Simulation summary

Task: estimate the r2SCAN+rVV10 result for polar orthorhombic (Pca21) ZrO2 with Be on 3.12% of the cation sites and compensating vacancies on 1.56% of the O sites (clamped to the polar phase's (111) plane at -2% biaxial strain, in its own lowest orientation, one quasi-random Zr31BeO63 cell) (remark: not checked against measurements).
Answer: ΔE vs. polar Pca21 film 0.0 meV per formula unit

Q: What does HSE06 on r2SCAN+rVV10 geometries give for polar orthorhombic (Pca21) ZrO2 with La on 6.25% of the cation sites and compensating vacancies on 1.56% of the O sites (clamped to the polar phase's (111) plane at +2% biaxial strain, in its own lowest orientation, one quasi-random Zr30La2O63 cell) (remark: not checked against measurements)?
A: The ΔE vs. polar Pca21 film is 0.0 meV per formula unit.

Q: What does PBEsol give for polar orthorhombic (Pca21) HfO2 with Er on 6.25% of the cation sites and compensating vacancies on 1.56% of the O sites (clamped to the polar phase's (001) plane at -2% biaxial strain, in its own lowest orientation, one quasi-random Hf30Er2O63 cell) (remark: not checked against measurements)?
A: The ΔE vs. polar Pca21 film is -23.8 meV per formula unit.

Q: What does r2SCAN+rVV10 give for polar orthorhombic (Pca21) ZrO2 with Gd on 12.5% of the cation sites and compensating vacancies on 3.12% of the O sites (clamped to the polar phase's (111) plane at +2% biaxial strain, in its own lowest orientation, one quasi-random Zr28Gd4O62 cell) (remark: not checked against measurements; the polar phase is strongly distorted; a more distorted form of the stress-free polar phase is lower; the best-oriented polar phase is strongly distorted)?
A: The ΔE vs. polar Pca21 film is 0.0 meV per formula unit.

Q: What does LDA give for the tetragonal (P42/nmc) phase of ZrO2 doped with Nd on 6.25% of cation sites, with 1.56% of the O sites vacant for charge compensation (clamped to the polar phase's (001) plane at 0% biaxial strain, in its own lowest orientation, one quasi-random Zr30Nd2O63 cell) (remark: the same calculation in r2SCAN+rVV10 missed its lab check)?
A: The ΔE vs. polar Pca21 film is -3.9 meV per formula unit.

Task: estimate the PBEsol result for O-deficient, Y-doped monoclinic HfO2 (P21/c), 12.5% of cation sites holding Y and 3.12% of O sites empty for charge neutrality (clamped to the polar phase's (001) plane at 0% biaxial strain, in its own lowest orientation, one quasi-random Hf28Y4O62 cell) (remark: not checked against measurements).
Answer: ΔE vs. polar Pca21 film -25.7 meV per formula unit

Q: What does HSE06 on r2SCAN+rVV10 geometries give for the tetragonal (P42/nmc) phase of Hf0.5Zr0.5O2 doped with Sr on 3.12% of cation sites, with 1.56% of the O sites vacant for charge compensation (clamped to the polar phase's (001) plane at -2% biaxial strain, in its own lowest orientation, one quasi-random Zr16Hf15SrO63 cell) (remark: the same calculation in r2SCAN+rVV10 missed its lab check)?
A: The ΔE vs. polar Pca21 film is 30.6 meV per formula unit.

Task: estimate the r2SCAN result for polar orthorhombic (Pca21) HfO2 with Ce on 12.5% of the cation sites (clamped to the polar phase's (111) plane at +2% biaxial strain, in its own lowest orientation, one quasi-random Hf28Ce4O64 cell) (remark: not checked against measurements).
Answer: ΔE vs. polar Pca21 film 0.0 meV per formula unit

Task: estimate the r2SCAN result for Sc:HfO2 in the antipolar Pbca phase, 6.25 cation% Sc, with compensating V_O on 1.56% of O sites (clamped to the polar phase's (111) plane at +2% biaxial strain, in its own lowest orientation, one quasi-random Hf30Sc2O63 cell) (remark: not checked against measurements).
Answer: ΔE vs. polar Pca21 film 2.8 meV per formula unit

Task: estimate the r2SCAN+rVV10 result for O-deficient, Ba-doped monoclinic HfO2 (P21/c), 6.25% of cation sites holding Ba and 3.12% of O sites empty for charge neutrality (clamped to the polar phase's (111) plane at -2% biaxial strain, in its own lowest orientation, one quasi-random Hf30Ba2O62 cell) (remark: not checked against measurements; the monoclinic phase is strongly distorted).
Answer: ΔE vs. polar Pca21 film 10.6 meV per formula unit

Q: What does HSE06 on r2SCAN+rVV10 geometries give for polar orthorhombic (Pca21) HfO2 with La on 6.25% of the cation sites and compensating vacancies on 1.56% of the O sites (clamped to the polar phase's (001) plane at +3% biaxial strain, in its own lowest orientation, one quasi-random Hf30La2O63 cell) (remark: not checked against measurements)?
A: The ΔE vs. polar Pca21 film is -22.4 meV per formula unit.

Task: estimate the HSE06 on r2SCAN+rVV10 geometries result for antipolar orthorhombic (Pbca) Hf0.5Zr0.5O2 with Ba on 6.25% of the cation sites and compensating vacancies on 3.12% of the O sites (clamped to the polar phase's (001) plane at 0% biaxial strain, in its own lowest orientation, one quasi-random Hf15Zr15Ba2O62 cell) (remark: not checked against measurements).
Answer: ΔE vs. polar Pca21 film -21.2 meV per formula unit

Task: estimate the HSE06 on r2SCAN+rVV10 geometries result for polar orthorhombic (Pca21) HfO2 with Sn on 6.25% of the cation sites (clamped to the polar phase's (111) plane at 0% biaxial strain, in its own lowest orientation, one quasi-random Hf30Sn2O64 cell) (remark: not checked against measurements).
Answer: ΔE vs. polar Pca21 film 0.0 meV per formula unit

Q: What does r2SCAN give for polar orthorhombic (Pca21) ZrO2 with Sn on 6.25% of the cation sites (clamped to the polar phase's (111) plane at -2% biaxial strain, in its own lowest orientation, one quasi-random Zr30Sn2O64 cell) (remark: not checked against measurements)?
A: The ΔE vs. polar Pca21 film is -0.4 meV per formula unit.

Task: estimate the HSE06 on r2SCAN+rVV10 geometries result for polar orthorhombic (Pca21) HfO2 with Sc on 12.5% of the cation sites and compensating vacancies on 3.12% of the O sites (clamped to the polar phase's (111) plane at 0% biaxial strain, in its own lowest orientation, one quasi-random Hf28Sc4O62 cell) (remark: not checked against measurements).
Answer: ΔE vs. polar Pca21 film 0.0 meV per formula unit

Q: What does PBEsol give for Be:HfO2 in the antipolar Pbca phase, 3.12 cation% Be, with compensating V_O on 1.56% of O sites (clamped to the polar phase's (001) plane at 0% biaxial strain, in its own lowest orientation, one quasi-random Hf31BeO63 cell) (remark: not checked against measurements)?
A: The ΔE vs. polar Pca21 film is -9.5 meV per formula unit.

Q: What does HSE06 on r2SCAN+rVV10 geometries give for monoclinic P21/c ZrO2 doped with 12.5% Ti on the cation sites (clamped to the polar phase's (001) plane at +2% biaxial strain, in its own lowest orientation, one quasi-random Zr28Ti4O64 cell) (remark: not checked against measurements)?
A: The ΔE vs. polar Pca21 film is -78.4 meV per formula unit.

Q: What does PBEsol give for Zn:ZrO2 in the antipolar Pbca phase, 3.12 cation% Zn, with compensating V_O on 1.56% of O sites (clamped to the polar phase's (111) plane at 0% biaxial strain, in its own lowest orientation, one quasi-random Zr31ZnO63 cell) (remark: not checked against measurements)?
A: The ΔE vs. polar Pca21 film is -5.2 meV per formula unit.

Task: estimate the HSE06 on r2SCAN+rVV10 geometries result for Hf0.5Zr0.5O2 (T phase, P42/nmc symmetry) (clamped to the polar phase's (101) plane at +3% biaxial strain, in its own lowest orientation, one quasi-random Hf16Zr16O64 cell) (remark: the same calculation in r2SCAN+rVV10 missed its lab check; the tetragonal cell is distorted, and is tetragonal only on average).
Answer: ΔE vs. polar Pca21 film 11.5 meV per formula unit

Task: estimate the LDA result for tetragonal (P42/nmc) ZrO2 with Al on 12.5% of the cation sites and compensating vacancies on 3.12% of the O sites (clamped to the polar phase's (001) plane at -2% biaxial strain, in its own lowest orientation, one quasi-random Zr28Al4O62 cell) (remark: the same calculation in r2SCAN+rVV10 missed its lab check; the polar phase is strongly distorted; the tetragonal cell is distorted, and is tetragonal only on average).
Answer: ΔE vs. polar Pca21 film -45.5 meV per formula unit

Q: What does LDA give for antipolar orthorhombic (Pbca) ZrO2 with Ce on 12.5% of the cation sites (clamped to the polar phase's (111) plane at -2% biaxial strain, in its own lowest orientation, one quasi-random Zr28Ce4O64 cell) (remark: not checked against measurements)?
A: The ΔE vs. polar Pca21 film is -7.6 meV per formula unit.

Task: estimate the PBEsol result for antipolar orthorhombic (Pbca) Hf0.5Zr0.5O2 with uncompensated vacancies on 1.56% of the O sites (clamped to the polar phase's (111) plane at -2% biaxial strain, in its own lowest orientation, one quasi-random Hf16Zr16O63 cell) (remark: not checked against measurements).
Answer: ΔE vs. polar Pca21 film -20.0 meV per formula unit

Task: estimate the r2SCAN result for Er:Hf0.5Zr0.5O2 in the antipolar Pbca phase, 6.25 cation% Er, with compensating V_O on 1.56% of O sites (clamped to the polar phase's (001) plane at -2% biaxial strain, in its own lowest orientation, one quasi-random Hf15Zr15Er2O63 cell) (remark: not checked against measurements).
Answer: ΔE vs. polar Pca21 film -39.2 meV per formula unit

Task: estimate the HSE06 on r2SCAN+rVV10 geometries result for the tetragonal (P42/nmc) phase of ZrO2 doped with In on 6.25% of cation sites, with 1.56% of the O sites vacant for charge compensation (clamped to the polar phase's (111) plane at +2% biaxial strain, in its own lowest orientation, one quasi-random Zr30In2O63 cell) (remark: the same calculation in r2SCAN+rVV10 missed its lab check; the tetragonal cell is distorted, and is tetragonal only on average).
Answer: ΔE vs. polar Pca21 film 0.9 meV per formula unit